Computed values

compound & space group & system & method & result & expt. \\
\hline
Y2Os & I4/mcm, tetragonal & - & r2SCAN meta-GGA & density 8.33 g/cm3; formation energy with respect to competing phases 55 meV atom⁻¹; cohesive energy (E_coh) 5.66 eV per atom; electronic density of states at the Fermi level N(E_F) 0.65 per eV per atom & - \\
GdMoO4F & P21/c & - & r2SCAN meta-GGA & density 5.52 g/cm3; formation energy with respect to competing phases -5 meV atom⁻¹; cohesive energy (E_coh) 6.16 eV per atom & - \\
AsSe2 & C2, monoclinic & - & r2SCAN+rVV10 & density 4.86 g/cm3; formation energy with respect to competing phases 15 meV atom⁻¹; cohesive energy (E_coh) 2.91 eV per atom & - \\
Zr3Cd & Pm-3m & no spin & r2SCAN+rVV10 & density 7.35 g/cm3; cohesive energy (E_coh) 4.90 eV per atom; electronic density of states at the Fermi level N(E_F) 0.721 per eV per atom & - \\
Ag4Sn & I4/m, tetragonal & - & r2SCAN meta-GGA & density 9.89 g/cm3; formation energy with respect to competing phases 26 meV atom⁻¹; cohesive energy (E_coh) 2.92 eV per atom; electronic density of states at the Fermi level N(E_F) 0.26 per eV per atom & Ag4Sn (Mg type (hP2), P63/mmc): density = 10 g/cm³ \\
LiLa8Hf15Ir16 & P-4m2, tetragonal & - & DFT (PBEsol) & density 13.13 g/cm3; formation energy with respect to competing phases 28 meV atom⁻¹; electronic density of states at the Fermi level N(E_F) 0.84 per eV per atom & - \\
Ba3V4O13 & C2/c, monoclinic & - & r2SCAN meta-GGA & density 4.05 g/cm3; formation energy with respect to competing phases 2 meV atom⁻¹; cohesive energy (E_coh) 6.04 eV per atom & - \\
CaCu4Al8 & I4/mmm, tetragonal & - & r2SCAN meta-GGA & density 4.32 g/cm3; formation energy with respect to competing phases -2 meV atom⁻¹; cohesive energy (E_coh) 3.86 eV per atom; electronic density of states at the Fermi level N(E_F) 0.20 per eV per atom & - \\